DFT results

Q: What does ωB97X-D3(BJ) give for the product complex (PC) for the ligand exchange GeH4(g) + AlI3(g) → GeH3I(g) + AlHI2(g) (2S+1 = 1)?
A: The distance between the Al and H atoms that become bonded in the reaction is 1.58 angstrom and the Mayer bond order of the Al–H bond formed in the reaction is 0.95.

Q: What does r2SCAN give for cleavage along a (10-10) plane doped with Re at Ta sites in NTa (P-6m2) (WC-type structure, 2.95 Re per nm² or 1 per 4 primitive surface cells, neutral cell, cleaved between planes 1.70 Å apart, N-terminated on one side and Ta-terminated on the other) (remark: r2SCAN probably overstates the clean faces' magnetism)?
A: The cohesive stress at a rigid separation of 0.25 Å is 44.0 GPa, the cohesive stress at a rigid separation of 0.45 Å is 51.1 GPa, the cohesive stress at a rigid separation of 0.56 Å is 52.4 GPa, the cohesive stress at a rigid separation of 0.65 Å is 51.2 GPa, the cohesive stress at a rigid separation of 0.9 Å is 39.8 GPa and the cohesive stress at a rigid separation of 1.4 Å is 12.1 GPa.

Q: What does PBEsol ΔSCF on r²SCAN+rVV10 geometries give for an O atom (in C2H7O3Si; bonded to C and Si; accepting an H bond from O) of the adsorbed product of the step O-Si(OMe)3* + H2O → O-Si(OH)(OMe)2* + MeOH (earlier: Si(OMe)4 binds at O-H and loses OMe as MeOH) on a-SiO2 with OH coverage of 4.1 nm⁻² (0.69 nm⁻² coverage) (remark: not checked against measurements; one small patch, and a learned potential made the glass; the surface is metastable, as it has a lower form; the product may have lower forms)?
A: The core-level O 1s binding-energy shift (relative to O bonded to C and Si in gaseous Si(OMe)4) is 0.32 eV.

Task: estimate the r²SCAN+rVV10 on r²SCAN geometries result for the recoil ejection of GeCl from the surface of p(2×2)-reconstructed Ge(100) slab (initially adsorbate-free, tilted dimers) with Cl added at a surface density of 3.1 nm⁻² (entire GeCl fragment knocked perpendicularly away from the surface, initially held by 3 Ge–Ge bonds with its Ge atom 2.03 Å lower than the highest atom, lateral cell area 1.28 nm², 0 K) (remark: the same calculation in r2SCAN missed its lab check on differences between elements' cohesive energies).
Answer: unrelaxed removal energy of neutral GeCl (all atoms fixed) 4.94 eV

Q: What does ωB97X-D3(BJ) give for the entrance-channel complex of the gas-phase Ta(CH3)3Cl2 + Ga(CH3)3 → Ta(CH3)4Cl + Ga(CH3)2Cl exchange reaction (2S+1 = 1)?
A: The distance between the Ta and Cl atoms whose bond is broken in the reaction is 2.58 angstrom, the Ta–Cl Mayer BO (bond cleaved in the reaction) is 0.61, the distance between the Ga and C atoms whose bond is broken in the reaction is 2.02 angstrom, the Ga–C Mayer BO (bond cleaved in the reaction) is 0.81, the distance between the Ta and C atoms that become bonded in the reaction is 2.74 angstrom and the Mayer bond order of the Ta–C bond formed in the reaction is 0.29.

Task: estimate the LDA on r²SCAN+rVV10 geometries result for a short-circuited RuAl(110)/Hf0.5Zr0.5O2(001)/RuAl(110) capacitor with a ferroelectric Pca2_1 film (8 cation planes thick, ordered alloy, CsCl-type RuAl strained to fit the film, abrupt single-domain model, polarization counted from cubic fluorite, with 1/2 O removed for each outermost cation at its top interface, polarized away from the top interface) (remark: not checked against measurements).
Answer: top-interface n-type SBH change from its stoichiometric value -0.21 eV

Q: What does PBEsol give for ZrO2, polar orthorhombic Pca21 structure, O sublattice 3.12% vacant with no charge compensation (film normal (111), +2% biaxial strain, Zr32O62 supercell, collective polarization reversal by polar-spacer layer role swap) (remark: not checked against measurements)?
A: The polarisation switching barrier is 32.4 meV per formula unit, the ΔE(reversed − initial), same dopant site occupancy is 13.7 meV per formula unit and the Ps along c (ΔP/2) is 50.0 μC/cm2.

Task: estimate the harmonic transition-state theory on RPBE//rev-vdW-DF2 result for the reaction CH3CHCH2* → CH2CHCH2* + H* on Al/Cu-terminated θ-CuAl2(101).
Answer: log₁₀ of the surface reaction probability per collision from the gas phase at 300 °C -11.2

Q: What does PBEsol on HSE06 geometries give for the Zr–Sc complex (Zr_Al–Sc_Al) in 2H-AlN (charge -1, spin 1, about Cs symmetry, nucleus: Zr with 5 N at 2.09 to 2.71 Å, part of the defect and with the most spin)?
A: The N↑ − N↓ in the atom's Voronoi cell is 0.769 electrons.

Task: estimate the PBEsol on r²SCAN geometries result for La migration by the vacancy mechanism in NiAl (Pm-3m) (on Al's site, paired with a vacancy of Al, rich limits set by the pure elements or spontaneous vacancies, ignoring other compounds) (remark: the same calculation in r2SCAN missed its lab check; diffusion in real samples may be far faster).
Answer: Ni-rich activation energy for diffusion via equilibrium vacancies 2.14 eV and Al-rich activation energy for diffusion via equilibrium vacancies 3.26 eV

Q: What does r²SCAN with semicore states give for a Zn atom (bonded to 4 O at 1.99 to 2.06 Å) in a-In–Ga–Zn–O with cation ratio In:Ga:Zn = 2:1:3 (defect-free, melt-quenched sample 5) (remark: such values missed their lab check; a learned potential made the glass)?
A: The nuclear quadrupole coupling constant C_Q of ⁶⁷Zn is 5.0 MHz.

Q: What does r²SCAN+rVV10//rev-vdW-DF2 give for SiH3SiH2SiH2 adsorbed on Co/Si-terminated CoSi(100) precovered with 4.3 PF3 per nm² (1.17 nm² cell) (remark: the same calculation in rev-vdW-DF2 missed its lab check on clean surfaces; an adsorbed state may be short-lived; an adsorbate has partly split; the slab's lower magnetic state isn't used)?
A: The change in E_ads with respect to the pristine surface (positive = less strongly bound) is 3.07 eV.

Q: What does HISS give for interstitial-type O defect near the interface of an orthorhombic Hf0.5Zr0.5O2(100) layer on non-crystalline SiO2 (host a-SiO2, depth from interface 1: 4.8 Å, bonded neighbors: 2 Si at q = 0, 2 Si at q = -2) (remark: one site in one model; shallow levels aren't counted; the defect moves or rebonds away from this site; its depth differs with its charge)?
A: The thermodynamically stable charge state at EF = E_VBM of orthorhombic Hf0.5Zr0.5O2 is 0.00 e and the stable charge state with the Fermi level at the CBM of orthorhombic Hf0.5Zr0.5O2 is -2 e.

Task: estimate the rev-vdW-DF2 result for the reaction MoCl4* + H* → MoCl3* + HCl* on Si-terminated Mo5Si3(110) (remark: this method puts whole depositions too far uphill; a bond is so stretched that an adsorbate may be little more than its pieces).
Answer: reaction energy relative to isolated adsorbed species, without coadsorbate interactions 0.55 eV

Task: estimate the HSE06 result for the H–Hf complex (H_i–Hf_Y) in cubic O3Y2 (Ia-3) (charge +1, spin 1/2, on the Y site with 6 O at a mean 2.28 Å, about C1 symmetry, nucleus: O with 4 Y at 2.27 to 2.33 Å and 1 H at 2.38 Å, 2.38 Å from the atom with the most spin) (remark: this charge is never the stable one).
Answer: ¹⁷O A-tensor eigenvalue of smallest magnitude -7.74 MHz, intermediate-magnitude principal value of the ¹⁷O hyperfine tensor -7.88 MHz, ¹⁷O principal hyperfine coupling constant (largest in magnitude) -53.7 MHz and core-polarisation term of the isotropic ¹⁷O HFCC 13.0 MHz

Task: estimate the r²SCAN ΔSCF result for a Sb atom occupying an Al lattice site (Sb_Al) in rhombohedral AlLaO3 (charge 0, atom: O with 1 Al at 1.80 Å, 1 Sb at 2.18 Å and 4 La at 2.37 to 3.22 Å, 2.2 Å from the defect) (remark: such values missed their lab check).
Answer: O 1s core-level shift relative to the perfect crystal -0.72 eV, O 1s initial-state CLS vs. defect-free bulk -0.35 eV and final-state relaxation contribution to the O 1s BE shift from the perfect-lattice value -0.37 eV

Q: What does DD-r²SCAN give for the N–Hf complex (N_O–Hf_Al) in θ-Al2O3 (C2/m) (charge-state-specific ground-state geometry) (remark: not checked against measurements)?
A: The (0/1-) thermodynamic transition level above the valence band edge is 7.41 eV, the linear pressure coefficient of ε(0/-1) − E_VBM is 8 meV/GPa and the pressure coefficient of the energy separation from the (0/-1) level up to the CBM is 37 meV/GPa.

Q: What does r²SCAN+rVV10//rev-vdW-DF2 give for the decomposition step of surface-bound cyclic CCCH2CH2CCCH2CH2 to cyclic CCCH2CH2CCCH2CH plus adsorbed H on Ir(100) (remark: the same calculation in rev-vdW-DF2 missed its lab check)?
A: The activation barrier relative to the adsorbed reactant is 0.66 eV.

Q: What does transition-state theory with Eckart tunneling on PW6B95-D3(BJ)//ωB97X-D3(BJ) give for the gas-phase ligand exchange via proton transfer AlH(CH3)2 + CH3C(O)OH → Al(CH3C(O)O)(CH3)2 + H2 (remark: the same calculation in ωB97M-V missed its lab check on rates; in ωB97M-V at 300 °C it's limited by collisions, so only an upper bound; overstated, as the saddle lies below the reactants)?
A: The base-10 logarithm of the limiting high-pressure rate constant k∞ in cm³ molecule⁻¹ s⁻¹ at 100 °C is -9.4, the base-10 logarithm of the limiting high-pressure rate constant k∞ in cm³ molecule⁻¹ s⁻¹ at 200 °C is -9.3, the base-10 logarithm of the limiting high-pressure rate constant k∞ in cm³ molecule⁻¹ s⁻¹ at 300 °C is -9.3 and the base-10 logarithm of the limiting high-pressure rate constant k∞ in cm³ molecule⁻¹ s⁻¹ at 400 °C is -9.3.

Task: estimate the HSE06 ΔSCF on r²SCAN+rVV10 geometries result for a C atom (in C2H3O2; bonded to 3 H and C) of reacted acetic acid (split into C2H3O2 (on In) and H (on O)) on hydroxylated bixbyite In2O3(111) substrate with 3.4 × 10¹⁴ bridging OH groups/cm² (0.56 nm⁻² coverage) (remark: not checked against measurements; other products may be lower).
Answer: C 1s binding energy minus that of C bonded to 3 H and C in gaseous AcOH -1.56 eV

Q: What does r²SCAN+rVV10//rev-vdW-DF2 give for the surface reaction SiH3N(CH3)2* → SiH2N(CH3)2* + H* over IrSi(011), Si-terminated, axes b < a < c, with a preadsorbed Si density of 7.6 per nm² (in-plane cell area 1.57 nm²) (remark: the same calculation in rev-vdW-DF2 missed its lab check on clean surfaces' barriers)?
A: The activation barrier relative to the adsorbed reactant is 0.23 eV and the apparent activation energy relative to the gas-phase reactant is -0.86 eV.

Q: What does HSE06 on r²SCAN geometries give for silver interstitial in methylated silica glass (SiCOH) with two methyls per three silicon atoms (charge 0 e, most stable site in each amorphous cell, cell-averaged) (remark: not checked against measurements; the glass is a bond-switching model)?
A: The insertion energy relative to an isolated Ag atom is 0.09 eV.

Task: estimate the r²SCAN+rVV10 on r²SCAN geometries result for an extra Ru atom in amorphous Y2Si2O7 (mean over cells' lowest sites) (remark: not checked against measurements; a learned potential made the glass).
Answer: (4+/3+) thermodynamic transition level above the valence band edge 0.92 eV

Task: estimate the LDA result for a P-stacked heterobilayer of GaSe-structured AlS over HfS2 with the AbC AbbA stacking sequence (stacking notation starts at the bottom, capitals mark anions, common in-plane lattice imposed on the layers) (remark: not checked against measurements).
Answer: VBM energy with the top-side vacuum level set to zero -6.227 eV and conduction band minimum relative to the top vacuum level -5.376 eV

Task: estimate the HSE06 result for the vacancy–Ag complex (V_Zn–Ag_Zn) in wurtzite OZn (P6_3mc) (μ_tot(q = +1) = 2 μB, μ_tot(q = 0) = 1 μB) (remark: the spin is unsure; such energies were too low in their lab check).
Answer: Eem for electron capture at q = +1 (vertical, if radiative) 1.54 eV and E_opt (vertical), hole photoionization to the valence band from charge +1 1.00 eV

Task: estimate the r²SCAN ΔSCF result for the vacancy–Hf complex (V_O–Hf_Zr) in monoclinic O2Zr (charge +2, on the O site with 3 Zr at 2.05 to 2.16 Å, atom: Zr with 6 O at 2.04 to 2.22 Å, 2.3 Å from the defect) (remark: such values missed their lab check, which had only other elements).
Answer: Zr 3d core-level shift relative to the perfect crystal 0.47 eV, Zr 3d initial-state CLS vs. defect-free bulk 0.47 eV and final-state relaxation contribution to the Zr 3d BE shift from the perfect-lattice value 0.00 eV

Task: estimate the HSE06 on r²SCAN+rVV10 geometries result for perovskite SrZrO3 with 1 Y for Zr and 1 Nb for Zr in 8 formula units (lowest arrangement found, stress-free, space group P-1) (remark: not checked against measurements).
Answer: calculated bandgap 4.39 eV

Task: estimate the r2SCAN result for AlP (F-43m) with Sn on 6.25% of the Al sites (1.5×10²¹ cm⁻³) (periodic array of neutral dopants, at the undoped r2SCAN lattice, site symmetry -43m) (remark: not checked against measurements).
Answer: average bond length around Sn 2.517 angstrom, shift of Sn away from its nominal lattice site 0.00 angstrom and average nearest-neighbor distance of the replaced atom in the undoped crystal 2.372 angstrom

Task: estimate the one-shot HSE06 on r²SCAN+rVV10 orbitals and geometries result for a free-standing (011) film of 6 cation layers cut from polar orthorhombic (Pca21) HfO2 (polar axis c, with 1 × (F⁻ added on the positive face and O replaced by F on the negative face) per 37 Å² cell) (remark: not checked against measurements; the bare film is only metastable).
Answer: reaction energy per pair of surface charges added to the bare film, consuming HF and releasing H2O (negative = favorable) -4.112 eV and ionization energy shift with respect to the bare film (referenced to the bulk band edge, average of both faces) 1.03 eV

Task: estimate the ωB97X-D3(BJ) result for gaseous Ti(CH2Ph)Cl3⁺ (doublet, cation of: (benzyl)trichlorotitanium).
Answer: Hirshfeld charge on Ti 0.48 e, Hirshfeld charge on the benzyl ligand 0.66 e, Hirshfeld charge on each Cl atom -0.05 e, Hirshfeld spin population on the Ti atom 0.19, Hirshfeld spin population on the benzyl ligand 0.80 and Hirshfeld spin on each Cl 0.01

Q: What does B3LYP-D4/C-PCM give for TS3 (aq.) of HF/H3O⁺ etching of the Si-N bond in cluster SiF3-NHBH2 modelling SiBN (3 further explicit waters, etchant at 1 mol/L, its parts already together, associative path; at this point: Si-N breaks)?
A: The length of the Si–N bond to the leaving group is 2.295 angstrom and the absolute value of the imaginary frequency is 190 cm^-1.

Task: estimate the transition-state theory on r²SCAN+rVV10 result for the etch step (*Ge)2(*SiH)Ge• + SF6(g) → (*Ge)2(*SiH)GeF + SF5(g) (the dangling bond taking F from SF6) on Si0.5Ge0.5(100)-2×1 with one H saturating the dangling bond of each dimer atom (simulation cell of 1.22 nm²) (remark: this method missed its lab check on barriers; one random arrangement of the alloy; semilocal DFT tends to lower or remove radicals' barriers).
Answer: log10 of the rate of passage through the TS in s⁻¹ per free site from the gas-phase reactant at 1 Torr and 25 °C 0.4, log10 of the rate of passage through the TS in s⁻¹ per free site from the gas-phase reactant at 1 Torr and 250 °C 1.9, log10 of the rate of passage through the TS in s⁻¹ per free site from the gas-phase reactant at 1 Torr and 600 °C 2.9, log10(k/s⁻¹) for barrier crossing from the adsorbed state at 25 °C 7.1, log10(k/s⁻¹) for barrier crossing from the adsorbed state at 250 °C 9.9 and log10(k/s⁻¹) for barrier crossing from the adsorbed state at 600 °C 11.4